Simulation summary

1. monoclinic Hf1 S4 Zr1 (No. 15), two-dimensional (2D) nanosheet, number of layers: 1: rev-vdW-DF2 electron affinity 5.4 eV